Q: What does r2SCAN+rVV10 give for tetragonal Pb<sub>3</sub>SnTe<sub>4</sub> [P4/mmm]?
A: The conduction-band effective mass is 0.20 m0.

Task: estimate the r2SCAN+rVV10 result for triclinic C<sub>6</sub>H<sub>10</sub>INO<sub>2</sub> [P-1].
Answer: conduction-band effective mass 4.40 m0

Q: What does r2SCAN+rVV10 give for monoclinic C<sub>16</sub>H<sub>14</sub>ClNO [P2<sub>1</sub>]?
A: The conduction-band effective mass is 7.90 m0.

Task: estimate the r2SCAN+rVV10 result for monoclinic YICl<sub>2</sub> [C2/m].
Answer: conduction-band effective mass 1.00 m0

Task: estimate the DFT (r2SCAN) result for monoclinic NaGaWO<sub>5</sub> [C2/c].
Answer: conduction-band effective mass 1.10 m0

Task: estimate the r2SCAN+rVV10 result for orthorhombic Cs<sub>2</sub>CuBr<sub>2</sub>Cl<sub>2</sub> [Cmce].
Answer: conduction-band effective mass 5.40 m0

Q: What does r2SCAN+rVV10 give for triclinic NaAuSiH<sub>6</sub> [P1]?
A: The conduction-band effective mass is 0.54 m0.

Q: What does r2SCAN+rVV10 give for monoclinic FrVP<sub>2</sub>S<sub>7</sub> [C2]?
A: The conduction-band effective mass is 9.70 m0.

Q: What does DFT (r2SCAN) give for orthorhombic RaZnH<sub>4</sub> [Pnma]?
A: The conduction-band effective mass is 1.30 m0.

Q: What does r2SCAN+rVV10 give for triclinic SrIn(BF<sub>4</sub>)F<sub>2</sub> [P1]?
A: The conduction-band effective mass is 1.10 m0.

Task: estimate the DFT (r2SCAN) result for BaTi2O5 [C2].
Answer: conduction-band effective mass 1.20 m0

Task: estimate the r2SCAN+rVV10 result for tetragonal RbLiHgS<sub>2</sub> [I-4m2].
Answer: conduction-band effective mass 0.24 m0

Task: estimate the DFT (r2SCAN) result for monoclinic Ba<sub>2</sub>CuSi<sub>2</sub>O<sub>7</sub>.
Answer: conduction-band effective mass 20.00 m0

Task: estimate the r2SCAN+U result for orthorhombic CaMo<sub>2</sub>O<sub>4</sub> [Pmmn].
Answer: conduction-band effective mass 1.10 m0

Q: What does r2SCAN+rVV10 give for trigonal Ca<sub>3</sub>Mg<sub>2</sub>Cu<sub>2</sub>Sb<sub>4</sub> [P-3m1]?
A: The conduction-band effective mass is 0.36 m0.

Task: estimate the r2SCAN+rVV10 result for triclinic C<sub>10</sub>H<sub>22</sub>Cl<sub>6</sub>Ga<sub>2</sub>Se<sub>2</sub> [P-1].
Answer: conduction-band effective mass 1.40 m0

Task: estimate the DFT (r2SCAN) result for orthorhombic AgPbCuO<sub>4</sub> [Imma].
Answer: conduction-band effective mass 1.80 m0

Q: What does r2SCAN+rVV10 give for Y2Se2S [Immm]?
A: The conduction-band effective mass is 0.45 m0.

Q: What does r2SCAN+rVV10 give for orthorhombic HgCd<sub>2</sub>Se<sub>2</sub>S [Cmc2<sub>1</sub>]?
A: The conduction-band effective mass is 0.08 m0.

Task: estimate the r2SCAN+rVV10 result for hexagonal LiTcO<sub>4</sub>·3H<sub>2</sub>O [P6<sub>3</sub>mc].
Answer: conduction-band effective mass 21.00 m0

Task: estimate the r2SCAN+rVV10 result for triclinic C<sub>8</sub>H<sub>18</sub>Cl<sub>6</sub>N<sub>10</sub>P<sub>6</sub> [P-1].
Answer: conduction-band effective mass 2.80 m0

Task: estimate the DFT (r2SCAN) result for Cs2ZnH4 [Pnma].
Answer: conduction-band effective mass 0.68 m0

Q: What does r2SCAN+rVV10 give for RbNaSrCl4 [P21/m]?
A: The conduction-band effective mass is 0.48 m0.

Task: estimate the r2SCAN+rVV10 result for SrTb2Se4 [Pnma].
Answer: conduction-band effective mass 0.50 m0